Calculated properties

1. RhAl in Pm$\bar{3}$m, Sb impurity, element-rich limits at μ$_i$ = μ$_i$(pure element) or where a vacancy formation energy reaches zero, other compounds neglected: DFT-r2SCAN (remark: this method missed its lab check; this route is in doubt) Rh-rich equilibrium activation enthalpy of diffusion via V_Al, with its most stable site as the zero of energy 1.62 eV, equilibrium activation energy for diffusion by the Al vacancy mechanism, relative to its most stable site (Al-rich limit) 3.41 eV